DFT results

SrCa2O3(10-12) slab (#164) by r2SCAN meta-GGA => ionization potential 4.01 eV